Computed values

PBEsol run on Ba3ScPt4 (P4/mmm) finished: lowest optical-branch frequency at the BZ center (negative for an imaginary mode) = 27.81 cm-1
PET-OMat-S (machine-learned potential) run on TiAg6Al5 (Cmmm) finished: bulk modulus = 92 GPa